[PBEsol on HSE06 bands+SOC] ScAlN2 in P-4m2: hole mobility at 300 K (mean over directions) = 51.46 cm²/(V s), hole mobility at 300 K (in the basal plane) = 29.66 cm²/(V s), hole mobility at 300 K (along c) = 95.06 cm²/(V s), hole mobility at 300 K (in the strained plane, on average) = 29.66 cm²/(V s), hole mobility at 300 K (normal to the strained plane) = 95.06 cm²/(V s)